Computed values

Crystal  Space group  Functional  Result
cubic intermetallic VCrMnIr  F-43m, cubic  r2SCAN meta-GGA  sizes of spin moments (with spin-orbit coupling, V) 1.31 μB; sizes of spin moments (with spin-orbit coupling, Cr) 2.32 μB; sizes of spin moments (with spin-orbit coupling, Mn) 3.67 μB; sizes of spin moments (with spin-orbit coupling, Ir) 0.18 μB; net spin moment (with spin-orbit coupling) 2.91 μB per formula unit
K4U3ZrS8  R-3m  r2SCAN+rVV10  sizes of spin moments (with spin-orbit coupling, U) 2.33 μB; sizes of spin moments (with spin-orbit coupling, Zr) 0.54 μB
Tl2AgMnCl5  Cmc21  r2SCAN+U+rVV10  sizes of spin moments (with spin-orbit coupling, Mn) 4.51 μB
tetragonal Ge1 K2 Mn1 Te4  I-42m, tetragonal  r2SCAN+rVV10  sizes of spin moments (with spin-orbit coupling, Mn) 4.41 μB
sarrabusite (Pb5Cu(SeO3)4Cl4)  -  r2SCAN meta-GGA  sizes of spin moments (with spin-orbit coupling, Cu) 0.68 μB
tetragonal intermetallic HfMn2Ni9  P4/mmm, tetragonal  r2SCAN meta-GGA  sizes of spin moments (with spin-orbit coupling, Mn) 3.62 μB; net spin moment (with spin-orbit coupling) 11.40 μB per formula unit
orthorhombic intermetallic Ta4VW3  Pmmm, orthorhombic  r2SCAN meta-GGA  sizes of spin moments (with spin-orbit coupling, V) 1.49 μB
triclinic OsF7 (osmium fluoride)  P-1, triclinic  r2SCAN+rVV10  sizes of spin moments (with spin-orbit coupling, Os) 0.39 μB